Computed values

1. BaSrMgTeO6 (F-43m): an optimally tuned hybrid with spin-orbit coupling theoretical E<sub>gap</sub> 5.31 eV
2. GdO(NO2) (Aem2): r²SCAN+rVV10 cell volume per atom 13.0 Å³ per atom
3. RbKCO<sub>3</sub> (P2<sub>1</sub>/c): r2SCAN meta-GGA hole self-trapping energy 0.849 eV, STH level depth 1.85 eV
4. PrZnSbO (P4/nmm): r²SCAN+rVV10 (remark: 4f moments left out) net magnetic moment μ 0.00 μB/atom
5. tetragonal Fe3B (I-4), (001) surface: r2SCAN meta-GGA work function 4.76 eV
6. Co6C13O12S2 (Cc): r²SCAN+rVV10 theoretical density 2.55 g cm⁻³, signed distance to the hull of all other phases (positive above) 365 meV per atom, cohesive energy per atom 5.73 eV atom⁻¹
7. BiIn<sub>3</sub>S<sub>6</sub> (P2<sub>1</sub>/m): r²SCAN+rVV10 theoretical density 5.37 g cm⁻³, signed distance to the hull of all other phases (positive above) 25 meV per atom, cohesive energy per atom 3.57 eV atom⁻¹
8. Fe<sub>5</sub>Be (Cmmm): r2SCAN meta-GGA cell volume per atom 11.1 Å³ per atom
9. NbTc<sub>2</sub>As (Fm-3m): r2SCAN meta-GGA net magnetic moment μ 0.00 μB/atom
10. rock salt ScP (Fm-3m): phonons alone in r²SCAN, at 300 K electron λ<sub>mfp</sub> (300 K, r2SCAN) 32.0 nm
11. Mg<sub>4</sub>TeSe<sub>3</sub> (R3m): r²SCAN+rVV10 flatness of the minimum-surface-energy crystal shape 1, weighted surface energy of the Wulff shape 0.55 J m-2, sphericity of the Wulff shape 0.905
12. CuSbTe (C2/m): r²SCAN+rVV10 formation energy per atom 0.03 eV atom⁻¹
13. Hf<sub>5</sub>Ru<sub>3</sub>(103) surface (P4/mmm): r2SCAN meta-GGA surface energy σ 2.27 J m-2
14. InAl3Te4 (P63mc): HSE06 with spin-orbit coupling where it matters, averaged at 300 K, over all directions average hole effective mass (HSE06) 0.36 m_0
15. eulytite (Bi<sub>4</sub>Si<sub>3</sub>O<sub>12</sub>), metal: Li: r2SCAN meta-GGA onset voltage of reduction relative to lithium 2.39 V, Li capacity of the first reduction step 136 mAh/g
16. monoclinic Ga2S3 (Cc): HSE06 hybrid DFT formation energy per atom -0.79 eV atom⁻¹; vs experiment: formation enthalpy = -122.8 kcal/mol (298 K)